Relaxed structures from a DFT study of an O vacancy near the interface of amorphous ZrO2 on amorphous SiO2

They can include metastable forms and reference structures, such as a clean host or a free molecule. Learned potentials proposed many of the starting structures, and made any amorphous part.

A periodic cell (O149Si35Zr40, charge -2), relaxed in r2SCAN:
224
Lattice="11 0 0 0 11 0 0 0 24.5741" pbc="T T T"
O 7.086 3.682 0.09
Zr 8.071 7.357 0.137
Si 8.07 2.378 0.224
Zr 3.271 10.828 0.292
O 1.307 3.273 0.545
O 0.783 8.667 0.455
O 7.126 1.236 0.95
Zr 4.339 7.629 0.949
O 9.388 2.803 1.086
Zr 10.682 4.658 1.192
Zr 10.813 10.304 1.231
O 1.532 0.378 1.269
O 6.271 8.005 1.255
O 8.74 5.822 1.425
O 9.051 8.727 1.407
Zr 7.304 10.099 1.536
O 3.949 0.914 1.917
O 3.328 9.269 1.965
O 9.17 0.145 2.076
Zr 2.279 2.266 2.252
O 0.596 6.035 2.294
O 4.335 3.342 2.523
O 3.467 6.723 2.525
Zr 5.755 1.933 2.782
O 5.818 10.767 2.939
O 7.454 3.034 2.986
O 0.263 9.167 2.963
O 0.362 1.94 3.114
Zr 9.323 1.927 3.212
O 1.992 4.014 3.216
O 9.865 4.211 3.245
Zr 7.893 5.027 3.172
Zr 1.703 7.709 3.279
O 7.583 9.178 3.353
Zr 9.404 8.342 3.475
O 5.97 5.497 3.632
Zr 3.704 10.499 3.593
Zr 3.89 5.015 3.695
O 2.593 1.103 4.053
O 8.365 6.691 4.311
O 8.085 0.694 4.404
Zr 0.424 5.06 4.38
O 10.955 7.182 4.51
O 2.727 8.84 4.597
O 5.401 1.673 4.717
O 2.204 6.094 4.736
Zr 6.716 10.165 4.934
Zr 0.997 1.832 5.215
O 9.933 2.378 5.259
O 4.701 10.213 5.299
O 3.918 3.886 5.417
O 9.291 9.138 5.381
O 7.625 4.431 5.46
O 6.178 8.2 5.508
Zr 6.536 6.23 5.669
O 4.489 6.31 5.654
O 1.295 3.839 5.784
Zr 9.259 0.403 6.118
O 10.191 5.333 6.092
Zr 4.157 8.389 6.24
Zr 9.865 7.357 6.33
Zr 4.431 2.162 6.423
Zr 9.026 3.666 6.648
Zr 2.771 5.175 6.674
O 2.413 1.438 6.758
O 7.312 10.63 6.823
O 8.047 6.752 7.116
Zr 0.932 10.326 7.124
O 8.349 1.875 7.246
O 0.472 8.194 7.224
O 2.823 9.661 7.432
O 4.885 0.529 7.637
O 3.234 7.004 7.626
O 5.884 2.864 7.701
O 9.933 10.366 7.812
O 3.366 3.646 8.013
O 5.117 8.754 8.01
O 0.053 3.096 8.12
O 1.214 5.594 8.06
O 5.79 5.738 8.215
Zr 6.791 0.945 8.318
Zr 1.796 2.199 8.629
O 8.804 4.236 8.62
Zr 1.633 7.508 8.838
O 1.079 0.321 8.906
Zr 7.756 6.026 9.034
Zr 3.961 10.366 9.062
Zr 10.845 4.671 9.35
Zr 5.087 3.974 9.363
O 9.771 6.534 9.357
Zr 4.865 7.358 9.428
O 8.425 1.073 9.748
O 3.417 1.342 9.654
O 3.164 8.509 9.797
O 6.041 10.444 9.756
Zr 10.186 10.694 9.806
O 6.909 7.586 9.936
O 0.404 8.91 9.877
O 3.778 5.756 10.069
O 5.981 2.203 10.209
O 6.863 4.609 10.308
O 1.392 3.548 10.436
O 1.059 6.252 10.578
Zr 8.003 2.886 10.656
O 9.04 9.23 10.798
O 9.841 3.764 11.034
Zr 10.394 7.602 11.075
Zr 7.034 9.356 11.116
O 10.804 0.945 11.199
O 3.996 3.646 11.213
O 5.088 8.306 11.469
O 3.838 10.579 11.454
Zr 4.223 1.665 11.556
Zr 2.585 5.078 11.585
Zr 0.23 2.624 12.036
O 8.913 6.59 12.099
Si 4.153 9.29 12.363
O 7.345 10.847 12.368
O 2.358 1.873 12.514
O 7.941 2.389 12.56
O 0.388 7.719 12.777
O 5.488 1.591 13.08
Si 7.048 1.188 13.199
O 0.985 4.352 13.193
O 3.456 5.917 13.202
O 7.234 8.194 13.187
O 2.898 8.683 13.193
Si 8.359 7.039 13.516
O 5.17 9.737 13.593
O 0.288 1.877 13.935
Si 1.822 1.42 13.994
O 1.959 10.851 14.214
Si 0.049 7.551 14.328
Si 6.133 8.676 14.322
O 7.673 5.862 14.39
O 9.608 4.146 14.481
O 9.444 7.78 14.482
Si 0.21 4.545 14.63
Si 4.294 6.051 14.56
O 5.33 7.318 14.63
Si 2.284 9.335 14.551
O 7.457 0.939 14.755
O 5.044 4.621 14.798
O 0.389 6.115 14.954
O 2.755 2.165 15.075
O 0.946 8.636 15.113
Si 8.372 4.756 15.347
O 7.002 9.404 15.488
O 3.368 9.277 15.757
O 7.195 3.794 15.95
Si 7.637 10.865 15.92
O 0.657 3.832 16.016
O 3.452 6.286 15.954
Si 5.578 3.906 16.152
O 9.184 10.893 16.437
O 4.917 2.451 16.453
Si 3.368 1.994 16.551
O 9.089 5.447 16.62
O 3.093 0.505 17.086
O 0.293 1.396 17.069
O 6.819 0.303 17.244
Si 3.359 9.934 17.227
Si 0.873 2.916 17.314
O 5.056 4.815 17.415
Si 4.203 6.207 17.393
Si 9.979 0.628 17.649
O 2.477 2.905 17.561
O 5.33 7.347 17.633
O 4.773 9.835 17.924
Si 8.92 5.704 18.192
O 2.369 9.094 18.189
O 9.134 1.783 18.448
Si 6.176 10.387 18.387
O 7.614 6.544 18.469
O 3.114 6.499 18.558
O 0.148 3.443 18.674
O 10.191 6.53 18.721
O 7.035 9.05 18.718
Si 6.441 7.542 18.793
O 10.319 10.524 18.783
O 8.702 4.315 18.978
Si 9.678 3.078 19.275
Si 2.6 7.888 19.258
O 5.984 0.257 19.714
O 1.203 7.594 19.937
Si 10.667 7.21 20.1
O 5.891 7.17 20.27
Si 9.876 10.183 20.31
O 3.623 8.383 20.427
O 9.862 8.575 20.452
O 8.403 10.734 20.674
Si 7.005 0.497 20.928
O 9.675 2.85 20.887
O 7.214 2.082 21.028
O 10.482 6.139 21.303
Si 4.719 7.571 21.318
O 10.929 10.918 21.297
Si 8.368 2.846 21.861
O 3.967 6.269 21.908
O 7.814 4.318 22.214
O 6.293 10.978 22.268
O 5.407 8.508 22.462
O 1.083 7.497 22.745
Si 0.428 0.334 22.779
O 0.983 1.873 22.791
O 5.216 4.215 22.91
Si 10.71 6.575 22.86
O 2.62 4.105 22.953
Si 3.889 5.14 23.096
O 1.708 10.274 23.098
O 8.576 2.051 23.266
O 9.47 7.463 23.335
Si 6.113 9.738 23.266
Si 6.708 4.617 23.38
Si 2.016 2.778 23.7
Si 1.627 8.676 23.682
O 6.78 6.161 23.755
O 10.844 5.343 23.898
O 10.386 10.997 23.935
O 7.508 9.359 23.992
O 3.181 1.735 24.127
O 3.199 8.637 24.055
O 3.923 5.938 24.494
O 5.245 10.229 24.555

A periodic cell (O149Si35Zr40, charge -1, net moment 1 μB), relaxed in r2SCAN:
224
Lattice="11 0 0 0 11 0 0 0 24.5741" pbc="T T T"
O 7.068 3.69 0.094
Zr 8.058 7.361 0.129
Si 8.046 2.384 0.217
Zr 3.268 10.805 0.299
O 0.787 8.671 0.472
O 1.236 3.286 0.551
Zr 4.336 7.613 0.948
O 7.101 1.249 0.956
O 9.358 2.814 1.096
Zr 10.657 4.682 1.187
Zr 10.801 10.307 1.234
O 1.539 0.354 1.296
O 6.263 8.011 1.254
O 9.053 8.738 1.402
O 8.723 5.843 1.46
Zr 7.291 10.099 1.523
O 3.961 0.894 1.925
O 9.141 0.164 2.049
O 3.332 9.27 1.969
Zr 2.286 2.246 2.189
O 0.587 6.04 2.3
O 4.298 3.338 2.503
O 3.458 6.718 2.53
Zr 5.734 1.938 2.772
O 7.446 3.026 3.015
O 0.245 9.179 2.977
O 5.829 10.772 2.953
O 0.322 1.812 3.131
Zr 9.297 1.937 3.172
O 1.932 3.954 3.219
Zr 7.877 5.032 3.199
O 9.861 4.19 3.253
Zr 1.697 7.721 3.275
O 7.571 9.152 3.339
Zr 9.39 8.317 3.459
Zr 3.7 10.503 3.595
Zr 3.871 5.003 3.693
O 5.953 5.465 3.662
O 2.604 1.13 4.033
O 8.361 6.679 4.334
O 8.162 0.633 4.394
Zr 0.416 5.067 4.374
O 10.951 7.185 4.505
O 2.719 8.839 4.598
O 5.409 1.679 4.712
O 2.198 6.08 4.721
Zr 6.711 10.127 4.92
Zr 1.03 1.86 5.185
O 9.935 2.315 5.259
O 4.706 10.204 5.293
O 3.893 3.874 5.407
O 9.304 9.147 5.36
O 7.638 4.428 5.493
O 6.178 8.183 5.516
Zr 6.524 6.209 5.727
O 4.477 6.3 5.667
O 1.276 3.843 5.791
O 10.197 5.348 6.095
Zr 9.206 0.434 6.167
Zr 4.151 8.384 6.248
Zr 9.863 7.373 6.334
Zr 4.43 2.158 6.422
Zr 9.069 3.674 6.652
Zr 2.773 5.173 6.686
O 2.391 1.468 6.77
O 7.306 10.648 6.806
O 8.056 6.781 7.127
Zr 0.948 10.314 7.099
O 0.486 8.194 7.211
O 8.345 1.889 7.27
O 2.83 9.664 7.43
O 4.874 0.529 7.638
O 3.232 7.003 7.63
O 5.877 2.862 7.692
O 9.937 10.372 7.796
O 3.376 3.656 8.017
O 5.118 8.755 8.008
O 0.061 3.075 8.119
O 1.216 5.59 8.054
O 5.819 5.744 8.183
Zr 6.764 0.958 8.344
O 8.822 4.25 8.597
Zr 1.817 2.205 8.663
Zr 1.631 7.508 8.843
O 1.077 0.329 8.872
Zr 7.776 6.039 9.043
Zr 3.963 10.359 9.077
Zr 10.856 4.669 9.347
O 9.793 6.538 9.348
Zr 5.101 3.978 9.366
Zr 4.874 7.358 9.431
O 8.427 1.069 9.747
O 3.424 1.34 9.661
O 3.167 8.504 9.795
O 6.039 10.448 9.755
Zr 10.195 10.698 9.801
O 6.915 7.593 9.93
O 0.411 8.917 9.87
O 3.804 5.749 10.064
O 5.993 2.202 10.192
O 6.878 4.61 10.295
O 1.401 3.55 10.434
O 1.073 6.252 10.573
Zr 8.014 2.88 10.665
O 9.05 9.237 10.794
O 9.847 3.769 11.024
Zr 10.404 7.607 11.079
Zr 7.044 9.358 11.126
O 10.83 0.966 11.165
O 4.008 3.642 11.207
O 5.093 8.308 11.457
O 3.84 10.577 11.451
Zr 4.219 1.663 11.576
Zr 2.598 5.079 11.593
Zr 0.23 2.631 12.05
O 8.912 6.596 12.077
Si 4.159 9.287 12.363
O 7.357 10.858 12.357
O 2.359 1.88 12.515
O 7.956 2.391 12.563
O 0.4 7.711 12.772
O 5.502 1.597 13.074
Si 7.061 1.19 13.204
O 0.996 4.352 13.193
O 3.468 5.917 13.195
O 7.241 8.195 13.175
O 2.909 8.676 13.193
Si 8.363 7.034 13.503
O 5.185 9.738 13.581
O 0.287 1.864 13.929
Si 1.826 1.417 13.998
O 1.977 10.849 14.196
Si 0.057 7.552 14.326
Si 6.142 8.675 14.32
O 7.678 5.854 14.369
O 9.62 4.152 14.473
O 9.451 7.774 14.465
Si 0.22 4.551 14.635
Si 4.304 6.05 14.56
O 5.339 7.317 14.62
Si 2.295 9.333 14.551
O 7.468 0.933 14.754
O 5.049 4.617 14.79
O 0.405 6.12 14.955
O 2.756 2.167 15.074
O 0.948 8.645 15.105
Si 8.376 4.755 15.338
O 7.015 9.399 15.481
O 3.377 9.276 15.755
O 7.2 3.79 15.936
O 3.46 6.288 15.949
Si 7.645 10.86 15.923
O 0.663 3.832 16.016
Si 5.584 3.903 16.146
O 4.921 2.448 16.445
O 9.189 10.891 16.442
Si 3.372 1.993 16.552
O 9.085 5.453 16.611
O 3.093 0.502 17.078
O 0.296 1.398 17.067
O 6.815 0.297 17.238
Si 3.359 9.932 17.227
Si 0.878 2.917 17.317
O 5.063 4.814 17.407
Si 4.208 6.205 17.392
O 2.483 2.905 17.561
O 5.334 7.346 17.634
Si 9.985 0.629 17.651
O 4.768 9.834 17.936
Si 8.92 5.704 18.186
O 2.365 9.088 18.182
Si 6.175 10.386 18.387
O 9.138 1.781 18.454
O 7.619 6.547 18.475
O 3.116 6.496 18.555
O 0.153 3.443 18.676
O 10.196 6.527 18.712
O 7.035 9.051 18.723
Si 6.443 7.542 18.796
O 10.33 10.527 18.787
O 8.705 4.314 18.971
Si 9.682 3.08 19.274
Si 2.598 7.885 19.252
O 5.991 0.263 19.709
O 1.205 7.588 19.939
Si 10.667 7.21 20.09
O 5.889 7.169 20.274
Si 9.881 10.182 20.309
O 3.618 8.383 20.425
O 9.862 8.574 20.448
O 8.412 10.741 20.682
Si 7.01 0.501 20.923
O 9.675 2.857 20.891
O 7.211 2.087 21.032
O 10.473 6.145 21.301
Si 4.713 7.572 21.313
O 10.939 10.906 21.305
Si 8.367 2.852 21.859
O 3.957 6.275 21.917
O 7.81 4.322 22.22
O 6.294 10.98 22.263
O 5.396 8.507 22.467
Si 0.435 0.334 22.779
O 1.001 1.869 22.79
O 1.07 7.505 22.753
O 5.205 4.215 22.906
Si 10.691 6.591 22.851
O 2.602 4.113 22.973
Si 3.88 5.142 23.095
O 1.72 10.28 23.118
O 8.57 2.059 23.27
O 9.454 7.482 23.331
Si 6.106 9.741 23.256
Si 6.696 4.619 23.375
Si 1.985 2.797 23.72
Si 1.623 8.675 23.691
O 6.771 6.162 23.761
O 10.398 0.008 23.944
O 10.811 5.366 23.904
O 7.497 9.363 23.998
O 3.195 8.631 24.068
O 3.136 1.787 24.259
O 3.919 5.929 24.502
O 5.241 10.244 24.549

A periodic cell (O149Si35Zr40, charge +1, net moment 1 μB), relaxed in r2SCAN:
224
Lattice="11 0 0 0 11 0 0 0 24.5741" pbc="T T T"
O 7.029 3.681 0.113
Zr 8.053 7.342 0.136
Si 8.011 2.382 0.22
Zr 3.286 10.771 0.25
O 0.783 8.684 0.517
O 1.218 3.291 0.56
Zr 4.343 7.572 0.915
O 7.065 1.253 0.973
O 9.319 2.812 1.122
Zr 10.611 4.659 1.187
O 1.589 0.308 1.295
O 6.254 8.001 1.263
Zr 10.793 10.338 1.272
O 9.05 8.72 1.415
O 8.726 5.816 1.506
Zr 7.258 10.08 1.501
O 3.979 0.876 1.901
O 9.072 0.135 2.041
O 3.331 9.228 1.972
Zr 2.271 2.17 2.08
O 0.592 5.982 2.342
O 4.2 3.357 2.535
O 3.47 6.677 2.52
Zr 5.692 1.958 2.756
O 0.234 1.61 3.044
O 7.407 3.024 3.045
O 0.237 9.2 2.998
O 5.825 10.776 2.977
Zr 9.258 1.896 3.155
Zr 1.713 7.742 3.238
O 9.841 4.132 3.335
Zr 7.892 5.019 3.256
O 7.536 9.114 3.329
O 1.682 3.645 3.427
Zr 9.373 8.328 3.452
Zr 3.723 10.476 3.556
Zr 3.941 5.04 3.751
O 5.96 5.436 3.75
O 2.577 1.06 4.003
O 8.137 0.615 4.394
Zr 0.347 5.168 4.383
O 8.403 6.679 4.356
O 10.973 7.257 4.525
O 2.701 8.837 4.604
O 5.358 1.704 4.702
O 2.206 6.054 4.678
Zr 6.686 10.059 4.903
Zr 1.142 2.158 4.969
O 10.043 2.191 5.338
O 4.699 10.178 5.29
O 3.72 3.793 5.393
O 9.258 9.202 5.368
O 6.151 8.125 5.519
O 7.702 4.428 5.564
O 4.473 6.205 5.7
O 1.147 3.953 5.881
Zr 6.547 6.158 5.853
O 10.164 5.433 6.117
Zr 9.093 0.404 6.171
Zr 4.154 8.347 6.246
Zr 4.38 2.125 6.402
Zr 9.869 7.436 6.355
O 2.191 1.437 6.697
Zr 9.18 3.654 6.687
Zr 2.729 5.176 6.7
O 7.286 10.655 6.801
Zr 1.078 10.392 7.092
O 8.284 1.919 7.243
O 8.069 6.873 7.165
O 0.501 8.297 7.207
O 2.853 9.651 7.426
O 4.824 0.532 7.641
O 5.809 2.874 7.648
O 3.208 7.011 7.614
O 10.085 10.563 7.743
O 3.316 3.625 8.013
O 5.113 8.753 8.003
O 1.193 5.622 8.059
O 5.865 5.758 8.131
O 0.057 3.051 8.171
Zr 6.714 1.015 8.367
O 8.851 4.277 8.591
Zr 1.832 2.25 8.756
Zr 1.62 7.536 8.847
O 1.197 0.306 8.853
Zr 7.809 6.077 9.067
Zr 3.974 10.371 9.132
O 9.82 6.574 9.346
Zr 5.113 3.99 9.361
Zr 10.864 4.701 9.379
Zr 4.882 7.373 9.437
O 8.444 1.092 9.714
O 3.457 1.378 9.69
O 3.163 8.512 9.789
O 6.027 10.475 9.752
Zr 10.21 10.754 9.804
O 6.918 7.619 9.927
O 0.411 8.962 9.853
O 3.827 5.742 10.028
O 6.031 2.226 10.14
O 6.88 4.631 10.275
O 1.412 3.581 10.45
O 1.087 6.285 10.579
Zr 8.032 2.903 10.658
O 9.059 9.294 10.764
O 9.85 3.815 11.034
O 10.923 1.05 11.06
Zr 10.418 7.655 11.094
Zr 7.051 9.378 11.144
O 4.033 3.658 11.203
O 5.088 8.333 11.436
O 3.83 10.591 11.452
Zr 4.193 1.686 11.633
Zr 2.624 5.104 11.606
O 8.909 6.642 12.04
Zr 0.211 2.678 12.103
O 7.383 10.893 12.33
Si 4.16 9.299 12.37
O 2.348 1.917 12.536
O 8.008 2.401 12.547
O 0.405 7.747 12.776
O 5.542 1.636 13.054
Si 7.098 1.213 13.204
O 1.01 4.362 13.207
O 3.487 5.938 13.182
O 7.247 8.22 13.157
O 2.925 8.676 13.204
Si 8.366 7.049 13.486
O 5.209 9.762 13.556
O 0.265 1.836 13.923
Si 1.816 1.42 14.02
O 2.005 10.854 14.162
O 7.685 5.858 14.332
Si 0.061 7.581 14.336
Si 6.154 8.696 14.319
O 9.453 7.783 14.45
O 9.636 4.18 14.459
Si 4.318 6.068 14.562
O 5.35 7.338 14.598
Si 2.308 9.344 14.562
O 7.495 0.943 14.744
Si 0.23 4.582 14.661
O 5.053 4.632 14.775
O 0.429 6.15 14.954
O 2.734 2.18 15.088
O 0.947 8.68 15.107
Si 8.377 4.77 15.326
O 7.031 9.416 15.469
O 3.388 9.294 15.762
O 7.203 3.799 15.91
O 3.471 6.313 15.941
Si 7.652 10.877 15.931
O 0.661 3.845 16.027
Si 5.586 3.916 16.137
O 4.918 2.463 16.426
O 9.189 10.902 16.46
Si 3.371 2.009 16.565
O 9.076 5.476 16.598
O 3.095 0.516 17.08
O 0.296 1.412 17.075
O 6.79 0.314 17.22
Si 3.356 9.945 17.242
Si 0.879 2.929 17.336
O 5.068 4.828 17.394
Si 4.219 6.224 17.388
O 2.485 2.922 17.571
O 5.354 7.358 17.618
Si 9.992 0.637 17.67
O 4.758 9.839 17.961
Si 8.923 5.711 18.181
O 2.351 9.1 18.183
Si 6.171 10.402 18.383
O 9.139 1.78 18.476
O 7.637 6.569 18.486
O 3.129 6.517 18.55
O 0.151 3.453 18.691
O 10.213 6.513 18.71
O 7.044 9.074 18.71
Si 6.456 7.563 18.786
O 10.341 10.53 18.802
O 8.698 4.317 18.956
Si 9.676 3.09 19.282
Si 2.593 7.897 19.253
O 5.998 0.283 19.705
O 1.21 7.585 19.956
Si 10.671 7.202 20.087
O 5.892 7.196 20.265
Si 9.876 10.17 20.313
O 3.61 8.399 20.431
O 9.858 8.562 20.451
O 8.413 10.74 20.692
Si 7.012 0.502 20.921
O 9.664 2.877 20.904
O 7.201 2.087 21.062
O 10.476 6.136 21.306
Si 4.707 7.574 21.297
O 10.926 10.882 21.333
Si 8.359 2.86 21.87
O 3.953 6.27 21.895
O 7.804 4.328 22.251
O 6.291 10.959 22.258
O 5.382 8.48 22.489
Si 0.426 0.329 22.791
O 0.998 1.862 22.797
O 1.056 7.489 22.796
O 5.188 4.205 22.901
Si 10.679 6.572 22.853
O 2.581 4.11 22.957
Si 3.865 5.136 23.063
O 1.714 10.275 23.146
Si 6.112 9.718 23.241
O 8.565 2.065 23.29
O 9.439 7.457 23.343
Si 6.671 4.612 23.386
Si 1.967 2.808 23.709
Si 1.6 8.667 23.72
O 6.739 6.148 23.809
O 10.786 5.351 23.928
O 10.41 0.028 23.986
O 7.497 9.34 24.002
O 3.183 8.628 24.078
O 3.102 1.812 24.323
O 3.887 5.913 24.481
O 5.258 10.229 24.554

A periodic cell (O149Si35Zr40), relaxed in r2SCAN:
224
Lattice="11 0 0 0 11 0 0 0 24.5741" pbc="T T T"
O 7.053 3.702 0.096
Zr 8.045 7.37 0.114
Si 8.028 2.394 0.209
Zr 3.257 10.793 0.3
O 0.785 8.673 0.485
O 1.208 3.299 0.557
Zr 4.329 7.598 0.943
O 7.08 1.264 0.954
O 9.336 2.826 1.1
Zr 10.632 4.694 1.181
O 6.248 8.018 1.249
Zr 10.783 10.309 1.231
O 1.532 0.343 1.308
O 9.046 8.743 1.397
O 8.711 5.851 1.465
Zr 7.276 10.106 1.507
O 3.95 0.89 1.938
O 9.115 0.175 2.032
O 3.327 9.267 1.979
Zr 2.267 2.234 2.15
O 0.569 6.043 2.32
O 4.258 3.344 2.494
O 3.441 6.714 2.535
Zr 5.713 1.951 2.755
O 7.43 3.022 3.029
O 0.225 9.189 2.984
O 5.834 10.786 2.959
O 0.292 1.777 3.119
Zr 9.284 1.939 3.154
Zr 7.859 5.033 3.192
O 1.873 3.895 3.27
O 9.842 4.184 3.269
Zr 1.692 7.746 3.273
O 7.554 9.139 3.322
Zr 9.371 8.311 3.448
Zr 3.71 10.506 3.589
Zr 3.855 5.001 3.694
O 5.933 5.446 3.676
O 2.562 1.095 4.046
O 8.35 6.67 4.329
O 8.184 0.615 4.391
Zr 0.383 5.108 4.365
O 10.942 7.213 4.518
O 2.7 8.864 4.61
O 5.372 1.695 4.697
O 2.185 6.087 4.719
Zr 6.712 10.097 4.911
Zr 1.061 1.963 5.142
O 9.958 2.297 5.293
O 4.715 10.2 5.292
O 3.842 3.863 5.408
O 9.261 9.151 5.361
O 7.632 4.422 5.511
O 6.168 8.169 5.514
Zr 6.518 6.194 5.746
O 4.466 6.287 5.675
O 1.232 3.877 5.809
O 10.18 5.374 6.098
Zr 9.174 0.44 6.161
Zr 4.15 8.384 6.248
Zr 9.859 7.398 6.345
Zr 4.413 2.153 6.415
Zr 9.075 3.686 6.655
Zr 2.759 5.191 6.681
O 2.33 1.463 6.765
O 7.309 10.661 6.794
O 8.052 6.801 7.129
O 0.495 8.232 7.206
Zr 0.98 10.334 7.157
O 8.335 1.898 7.271
O 2.844 9.679 7.426
O 4.867 0.537 7.638
O 3.223 7.013 7.627
O 5.859 2.873 7.674
O 9.976 10.439 7.789
O 3.359 3.654 8.017
O 1.211 5.599 8.05
O 5.12 8.759 8.007
O 0.073 3.06 8.134
O 5.826 5.751 8.173
Zr 6.75 0.985 8.349
O 8.83 4.262 8.597
Zr 1.847 2.252 8.716
O 1.075 0.364 8.854
Zr 1.628 7.513 8.852
Zr 7.788 6.061 9.046
Zr 3.99 10.359 9.098
Zr 10.855 4.679 9.346
O 9.808 6.561 9.324
Zr 5.109 3.991 9.364
Zr 4.876 7.361 9.43
O 8.437 1.089 9.744
O 3.433 1.343 9.672
O 3.165 8.513 9.788
O 0.407 8.946 9.844
O 6.048 10.463 9.75
Zr 10.167 10.743 9.821
O 6.918 7.612 9.921
O 3.805 5.754 10.055
O 6.007 2.217 10.171
O 6.879 4.628 10.293
O 1.403 3.566 10.441
O 1.073 6.265 10.569
Zr 8.017 2.904 10.671
O 9.05 9.264 10.788
O 9.85 3.79 11.024
Zr 10.409 7.633 11.072
Zr 7.042 9.365 11.14
O 10.869 0.991 11.151
O 4.014 3.651 11.2
O 5.09 8.316 11.443
O 3.85 10.585 11.449
Zr 4.214 1.675 11.599
Zr 2.608 5.093 11.605
O 8.908 6.617 12.039
Zr 0.222 2.656 12.078
O 7.37 10.878 12.342
Si 4.162 9.291 12.364
O 2.358 1.903 12.52
O 7.975 2.403 12.562
O 0.401 7.72 12.761
O 5.519 1.614 13.067
Si 7.078 1.202 13.206
O 1.008 4.362 13.199
O 3.482 5.927 13.192
O 7.242 8.2 13.16
O 2.913 8.678 13.189
Si 8.364 7.033 13.478
O 5.2 9.742 13.568
O 0.287 1.863 13.933
Si 1.83 1.425 14.006
O 1.997 10.857 14.174
O 7.682 5.843 14.329
Si 0.058 7.564 14.319
Si 6.153 8.68 14.319
O 9.45 7.768 14.442
O 9.637 4.167 14.47
Si 2.298 9.342 14.547
Si 0.233 4.569 14.649
Si 4.315 6.055 14.565
O 5.351 7.323 14.615
O 7.482 0.936 14.749
O 5.054 4.62 14.785
O 0.423 6.139 14.953
O 2.759 2.177 15.076
O 0.939 8.671 15.088
Si 8.379 4.765 15.326
O 7.032 9.404 15.47
O 3.378 9.278 15.748
O 7.208 3.794 15.921
O 3.47 6.296 15.949
Si 7.66 10.864 15.924
O 0.674 3.846 16.024
Si 5.591 3.905 16.142
O 4.931 2.448 16.436
O 9.204 10.896 16.438
Si 3.382 1.997 16.554
O 9.069 5.487 16.595
O 3.098 0.504 17.069
O 0.307 1.407 17.063
O 6.824 0.297 17.232
Si 3.363 9.934 17.224
Si 0.891 2.923 17.324
O 5.07 4.814 17.402
Si 4.216 6.207 17.395
Si 9.999 0.634 17.65
O 2.496 2.91 17.563
O 5.345 7.344 17.637
O 4.774 9.834 17.925
Si 8.922 5.712 18.177
O 2.367 9.09 18.175
Si 6.179 10.387 18.382
O 9.149 1.781 18.454
O 7.626 6.549 18.501
O 3.122 6.499 18.554
O 0.166 3.444 18.684
O 10.205 6.528 18.701
O 7.038 9.055 18.727
Si 6.448 7.545 18.805
O 10.342 10.53 18.785
O 8.714 4.313 18.947
Si 2.598 7.888 19.248
Si 9.689 3.084 19.27
O 5.993 0.27 19.701
O 1.207 7.591 19.94
Si 10.668 7.213 20.079
O 5.887 7.177 20.283
Si 9.883 10.183 20.302
O 3.614 8.391 20.424
O 9.861 8.576 20.441
O 8.418 10.751 20.678
Si 7.013 0.507 20.912
O 9.672 2.87 20.89
O 7.208 2.094 21.03
O 10.469 6.151 21.295
Si 4.705 7.579 21.313
O 10.943 10.9 21.307
Si 8.362 2.861 21.852
O 3.946 6.285 21.923
O 7.804 4.331 22.221
O 6.294 10.985 22.254
O 5.381 8.513 22.476
Si 0.434 0.335 22.776
O 1.004 1.868 22.795
Si 10.681 6.597 22.842
O 1.062 7.509 22.759
O 5.195 4.217 22.899
O 2.591 4.116 22.978
Si 3.872 5.144 23.09
O 1.721 10.283 23.134
Si 6.094 9.752 23.248
O 8.563 2.07 23.27
O 9.445 7.49 23.326
Si 6.685 4.625 23.368
Si 1.969 2.809 23.726
Si 1.615 8.674 23.698
O 6.757 6.167 23.763
O 10.397 0.014 23.945
O 10.795 5.377 23.908
O 7.483 9.371 23.999
O 3.188 8.63 24.08
O 3.106 1.812 24.324
O 3.91 5.919 24.506
O 5.233 10.266 24.544
